Calculated properties

Task: estimate the RPBE result for the (001) face of Sn8Mn11 [Pnma] (remark: on (001), next to Mn and Sn).
Answer: energy of N2's fragments side by side in RPBE 0.02 eV

Q: What does RPBE give for the (001) surface of La6Fe9Al5 [I4/mcm] (remark: on (001), next to Al and La)?
A: The energy of N2's fragments side by side in RPBE is -3.77 eV.

Q: What does RPBE give for the (111) face of AgLa2Si3 [Fmmm] (remark: on (111), next to Ag, La and Si)?
A: The energy of N2's fragments side by side in RPBE is -0.56 eV.

Task: estimate the RPBE result for the (110) face of FeMn3 [Pmmm] (remark: on (110), next to Fe and Mn).
Answer: energy of N2's fragments side by side in RPBE -1.86 eV

Q: What does RPBE give for the (101) face of NiTaSi [Pnma] (remark: on (101), next to Ni, Si and Ta)?
A: The energy of N2's fragments side by side in RPBE is -2.08 eV.

Task: estimate the RPBE result for the (103) face of Ni2YP2 [I4/mmm] (remark: on (103), next to Ni, P and Y).
Answer: energy of N2's fragments side by side in RPBE 1.03 eV

Q: What does RPBE give for the (01-11) face of AlW2 [P-3m1] (remark: on (01−11), next to Al and W)?
A: The energy of N2's fragments side by side in RPBE is -2.04 eV.